Calculated properties

We ran r²SCAN+rVV10 on orthorhombic Zn$_{2}$S$_{3}$ in Pna2$_{1}$, orthorhombic and found that its formation energy from the elements is -0.57 eV atom⁻¹.
We ran r²SCAN+rVV10 on Zn4PF5 in P2 (no spin) and found that its formation energy from the elements is -2.00 eV atom⁻¹.